When a neutral Li interstitial defect in AsIn$_{8}$P$_{7}$ (space group Pmmm) (32-atom cell, from the pure elements) is calculated with PET-MAD-S 1.6 (machine-learned potential), the formation energy is -0.69 eV.
When a neutral vacancy on the Al sublattice (site 3 of 4) in indium gallium aluminum nitride In$_{3}$GaAl$_{4}$N$_{8}$ (space group Cm) (32-atom cell, from the pure elements) is calculated with r2SCAN meta-GGA, the formation energy is 8.95 eV.
We ran DFT-LDA on a neutral Au-on-S antisite in CsAu3S2 (space group P-3m1) (36-atom cell, from the pure elements) (remark: doubtful: it includes the strain energy of another functional's geometry) and found that its formation energy is 2.54 eV.
We ran N12 on a neutral vacancy on the Cl sublattice (site 1 of 2) in cesium nickel chloride Cs$_{2}$NiCl$_{5}$ (space group I4mm) (32-atom cell, from the pure elements) (remark: doubtful: it includes the strain energy of another functional's geometry) and found that its formation energy is 0.35 eV.
We ran HSE06 hybrid DFT on a neutral Al vacancy (13-fold site) in TiCo2Al5 (space group I4/mmm) (32-atom cell, from the pure elements) (remark: doubtful: it includes the strain energy of another functional's geometry) and found that its formation energy is 3.46 eV.
We ran r2SCAN+D3(BJ)-ATM on a neutral Ca-on-Cd antisite in Cs2CaCd2Te4 (space group C2/m) (36-atom cell, from the pure elements) (remark: doubtful: it includes the strain energy of another functional's geometry) and found that its formation energy is -2.07 eV.
When a neutral vacancy on the Gd sublattice in strontium gadolinium oxide SrGd$_{2}$O$_{4}$ (space group Fd$\bar{3}$m) (28-atom cell, from the pure elements) is calculated with DFT (PBEsol), the formation energy is 11.97 eV.
We ran rVV10 on a neutral N interstitial defect in S$_{7}$SeTa$_{3}$W (space group Cm) (36-atom cell, from the pure elements) and found that its formation energy is 1.34 eV.